First-principles data

With G0W0@ωB97X-D3(BJ)//ωB97X-D3(BJ), we obtain for gaseous Sb(vinyl)Cl2 (name: dichloro(vinyl)antimony) a binding energy of occupied level 1 (counted from the highest, with levels of like energy grouped) of 9.9 eV. Calculations on surface Al(CH$_3$)$_3$ splitting into Al(CH$_3$)$_2$ and CH$_3$, all adsorbed, on Al/Ni-terminated NiAl(110) precovered with 3.2 CH$_2$CHCH$_2$ per nm² (cell cross-section 0.94 nm^2) with RPBE//rev-vdW-DF2 (remark: this method puts whole depositions too far uphill) yield a reaction energy (each species adsorbed separately) of -0.25 eV. Calculations on the reaction Ga* + 3 F* + 3 Hdmae(g) → Ga vacancy + Ga(dmae)3(g) + 3 HF(g) (dmae = 2-dimethylaminoethoxide) at a top Ga atom (originally bonded to 5 F) on 5-coordinated surface site of GaF$_3$ (01$\bar{1}$2) (2.01 nm^2 surface supercell) with rev-vdW-DF2//r²SCAN+rVV10 (remark: r2SCAN+rVV10 missed its lab check on which materials etch) yield an overall reaction energy per atom removed of 3.12 eV. With RPBE ΔSCF on r²SCAN+rVV10 geometries, we obtain for a C atom (in C2H5Zn; bonded to 2 H, C and Zn) of the adsorbed product of the step N-H* + ZnEt2 → N-ZnEt* + C2H6 on TiN(111), with a full layer of NH in the places of the next N (coverage 1.08 per nm²) (remark: not checked against measurements; an idealized termination; the product may have lower forms; the hole is probably overscreened in this small cell) a core-level C 1s binding-energy shift (relative to C bonded to 2 H, C and Zn in gaseous ZnEt2, after adding the adsorbate-free surface's work function) of -2.40 eV. Calculations on the band of the Mo-F stretch of F bonded to Mo (the higher in wavenumber of 2 such; one mode per cell) at the reacting site after the step O-H* + MoF6 → O-MoF5* + HF on hydroxylated α-Al$_2$O$_3$(0001) with a bridging OH density of 15.3 nm⁻² (supercell cross-section 1.4 nm²) with r²SCAN+rVV10 (remark: not checked against measurements; the product may have lower forms) yield an infrared intensity (per cell, field normal to the surface) of 49 km/mol. Calculations on Pt on Ta's site in ferroelectric LiTaO3 [R3c] with DD-RSH-CAM (remark: spin-orbit coupling matters here, and is left out; less sure for a partly filled d or f shell; the carriers may be the host's own; a charge may not be stable) yield a transition level above valence band (+3/+2) of 1.60 eV and a transition level below conduction band (+3/+2) of 4.94 eV. Calculations on Ta on Pt's site in PtAl2 [Fm-3m] with r2SCAN yield a Bader charge of Ta of -1.61 e, a magnetic moment of Ta of 0 μB, a relaxation volume of 5.8 Å³ and a shortest Ta-Al distance of 2.64 Å. Calculations on $\mathrm{C_{O}}$–$\mathrm{In_{Hf}}$ in monoclinic hafnium dioxide [P2$_1$/c, monoclinic] (charge +3, on the O site with 3 Hf at 2.04 to 2.14 Å, atom: In with 4 O at 2.03 to 2.36 Å and 1 C at 2.15 Å, part of the defect) with r2SCAN yield a Bader charge of In (ground state) of 1.66 e.